Calculated properties

TASK gives cubic PbO [P2_13, cubic] (lattice parameters set to SnO values) a calculated energy gap of 3.29 eV. As measured, unstrained PbO (phase not stated) has a band gap of 1.9 eV (298 K).
r2SCAN+SOC gives monoclinic Zr4Si7Ge [Cm, monoclinic] a calculated energy gap of 0.00 eV.
DD-PBE0 gives LaHBrI [P63mc] a calculated energy gap of 4.97 eV.
HSEsol gives rhombohedral InGa3P2As2 [R3m, rhombohedral] a calculated energy gap of 0.90 eV.
DD-PBE0 predicts that monoclinic KAgCl2 [C2/m, monoclinic] has a calculated energy gap of 7.33 eV.
RS-DDH gives orthorhombic Ga2AlPAs2 [Imm2, orthorhombic] a calculated energy gap of 1.85 eV.
HISS gives tetragonal K5AuI4 [I4/mmm, tetragonal] a calculated energy gap of 3.50 eV.
WC gives rhombohedral Hf3Ge3N8 [R-3m, rhombohedral] a calculated energy gap of 1.27 eV.
OFR2 predicts that BeCu2GeSe4 [I-4] has a calculated energy gap of 0.43 eV.
r2SCANh predicts that tetragonal GdAgTe2 [P-42_1m, tetragonal] has a calculated energy gap of 1.66 eV.
GFN1-xTB (tight binding) gives tetragonal SnGe6Si [I-4, tetragonal] ((001)-plane biaxial strain: +3%, cell clamped out of plane) a calculated energy gap of 0.00 eV.
B1WC gives wurtzite AlAs a calculated energy gap of 2.48 eV. When AlAs (zincblende, F-43m) is measured, the band gap is 2.13 eV (300 K, indirect).
HSE06 predicts that triclinic Na3InI3Cl3 [P1, triclinic] has a calculated energy gap of 2.69 eV.
AM05 gives ilmenite-type ZnTiO3 [R-3] a calculated energy gap of 3.04 eV. When it is measured, the band gap is 3.1 eV.
HSE06 predicts that In3GaAl3As7 [R3m] (on the lattice of In3GaAl3Sb7) has a calculated energy gap of 0.00 eV.
r2SCAN+rVV10 gives chalcopyrite ZnSiAs2 (under 2 GPa pressure) a calculated energy gap of 1.33 eV. As measured, ZnSiAs2 (I-42d) at ambient pressure has a band gap of 1.75 eV.
HSE06 predicts that Cd3Hg2S4Te [Imm2] (+1.5% biaxial strain in the (100) plane) has a calculated energy gap of 0.52 eV.
LDA (VWN) gives trigonal GeSb4Se7 [P-3m1, trigonal] (+4.5% [1-100]/[0001] shear strain) a calculated energy gap of 0.00 eV.
rSCAN gives orthorhombic Cs2H2FBr3 [Fmm2, orthorhombic] a calculated energy gap of 4.65 eV.
HSE06 predicts that rhombohedral In7P5As2 [R3m, rhombohedral] has a calculated energy gap of 0.88 eV.
r2SCAN predicts that rhombohedral IrRh3P4S4 [R3, rhombohedral] has a calculated energy gap of 1.77 eV.
HSEsol predicts that hexagonal SrPd2In [P6_3/mmc, hexagonal] (+1% [11-20] uniaxial strain) has a calculated energy gap of 0.00 eV.
GW (G0W0@r2SCAN) predicts that Cu2CdSiS2Se2 [Fmm2] has a calculated energy gap of 1.41 eV.
MS-PBEl predicts that Ga2AlNP2 [I-4m2] (+3% uniaxial strain along [001], other dimensions held) has a calculated energy gap of 0.66 eV.
PBEsol+D3(BJ) gives monoclinic Sb2Se2BrCl [Cm, monoclinic] a calculated energy gap of 0.83 eV.
PBEsol+D3(BJ) predicts that rhombohedral MgHg4S4Se [R3m, rhombohedral] (remark: doubtful: the gap is so narrow that the bands may be crossed or inverted) has a calculated energy gap of 0.05 eV.
HSE06 gives monoclinic YInSc2Al2N6 [Cm, monoclinic] (+1.5% [001]/[010] shear strain) a calculated energy gap of 2.18 eV.
r2SCAN gives tetragonal Mg2Cd3Se5 [I-4m2, tetragonal] a calculated energy gap of 1.80 eV.
LDA gives tetragonal LiLu2AuO2Te2 [P-4m2, tetragonal] a calculated energy gap of 0.41 eV.
LDA predicts that tetragonal Mg2SeS [P4/nmm, tetragonal] (superlattice with a 4 + 4 repeat) has a calculated energy gap of 1.96 eV.
LDA gives rhombohedral BaNiLiGa [R3m, rhombohedral] a calculated energy gap of 0.00 eV.
HSE06 predicts that orthorhombic Li2GeSSe2 [Cmc2_1, orthorhombic] has a calculated energy gap of 2.84 eV.